Simulation summary

r²SCAN gives diffusion of interstitial Co in cubic C (Fd-3m) (path: the lowest for long-range travel, charge +1) a migration barrier of 0.81 eV.
PBEsol predicts that F migration by the interstitial mechanism in rock-salt ZrN (Fm-3m) (path: the lowest for long-range travel) (remark: not checked against measurements) has a migration barrier of 1.86 eV, a migration volume (positive if pressure raises the barrier) of 4.0 Å³, a slope of the migration barrier with tensile biaxial strain in the (001) plane (minimum over orientations) of -411 meV/%, a slope of the migration barrier with tensile biaxial strain in the (001) plane (maximum over orientations) of 44 meV/%, a slope of the migration barrier with tensile strain under uniaxial stress along [100] (minimum over orientations) of -172 meV/% and a slope of the migration barrier with tensile strain under uniaxial stress along [100] (maximum over orientations) of 209 meV/%.
RPBE gives the Ni vacancy on Ni/Si-terminated fluorite NiSi2(110) (ideal cut) (remark: the same calculation in r2SCAN missed its lab check on pure metals' adatoms; its lowest form is Si vacancy plus Si on Ni's site; a lower path may exist; this ideal face wouldn't be stable in equilibrium) a migration barrier (along [-110]) of 1.23 eV and a saddle-point energy relative to the unreconstructed defect (along [-110]) of 1.02 eV.
r²SCAN predicts that Ni diffusion via vacancies in tetragonal MoSi₂ (I4/mmm) (on Si's site, paired with a vacancy of Si) (remark: not checked against measurements; activation energies built on it missed their lab check) has a migration barrier (within the (001) plane) of 0.40 eV, a upper bound on the migration barrier (in all three dimensions) of 2.20 eV and a top of the highest hop in which the guest moves (above the lowest guest-vacancy pair) of 0.18 eV.
HSE06 gives diffusion of interstitial Mn in sinoite (Si₂N₂O) (path: the lowest for long-range travel along one line, charge +2) (remark: not checked against measurements) a migration barrier of 0.67 eV and a migration volume (positive if pressure raises the barrier) of 8.4 Å³.
RPBE predicts that a single Al vacancy on Al₂La(100) (C15 phase, La termination) (ideal cut, lowest-energy termination) (remark: the same calculation in r2SCAN missed its lab check on pure metals' adatoms; its lowest form is La vacancy plus La on Al's site; uses lower magnetic states in which it wasn't relaxed; this ideal face wouldn't be stable in equilibrium) has a migration barrier (along the faster of two perpendicular surface axes) of 1.13 eV, an activation energy of diffusion, formation plus migration (along the faster of two perpendicular surface axes, stoichiometric crystal at 300 °C) of 1.31 eV, a migration barrier counted from the lowest metastable state on its path (along the faster of two perpendicular surface axes) of 0.81 eV, a migration barrier (along the slower of two perpendicular surface axes) of 1.85 eV, an activation energy of diffusion, formation plus migration (along the slower of two perpendicular surface axes, stoichiometric crystal at 300 °C) of 2.02 eV and a migration barrier counted from the lowest metastable state on its path (along the slower of two perpendicular surface axes) of 1.53 eV.
PBEsol gives the nickel adatom on the Si termination of MnP-type NiSi(101) (top atoms shifted to the lowest form found in the cut's own cell) (remark: the same calculation in r2SCAN missed its lab check on pure metals' adatoms; may depend on the cell's size; this form of the face wouldn't be stable in equilibrium) a migration barrier (along [010]) of 0.69 eV, a migration barrier counted from the lowest metastable state on its path (along [010]) of 0.45 eV and a migration barrier (across [010]) of 1.44 eV.
RPBE gives diffusion of the Co self-interstitial in bulk CoSi2 (remark: the same calculation in r2SCAN missed its lab check) a migration barrier of 2.33 eV.
PBEsol on r²SCAN geometries gives Li migration by the vacancy mechanism in HfN (Fm-3m) (on Hf's site, paired with a vacancy of Hf) (remark: not checked against measurements; activation energies built on it missed their lab check) a migration barrier (in all three dimensions) of 3.75 eV and a top of the highest hop in which the guest moves (above the lowest guest-vacancy pair) of 1.46 eV.
HSE06 gives Fe migration by the interstitial mechanism in alpha-quartz SiO2 (P3221) (path: the lowest for long-range travel along one line, charge +2) (remark: not checked against measurements) a migration barrier of 0.07 eV and a migration volume (positive if pressure raises the barrier) of 1.2 Å³.
HSE06 predicts that diffusion of interstitial As in wurtzite BeO (path: the lowest for long-range travel, charge -1) (remark: not checked against measurements) has a migration barrier of 1.06 eV.
PBEsol gives diffusion of the Ru vacancy along the Σ3 (111)[1-10] symmetric tilt grain boundary in CsCl-type RuAl (remark: not checked against measurements) a migration barrier (along [1-10]) of 2.17 eV, a migration barrier (along [11-2]) of 2.17 eV, a migration barrier in the easiest direction minus the bulk's of -0.02 eV and a migration barrier in the easiest direction minus the bulk's, plus the segregation energy of -0.80 eV.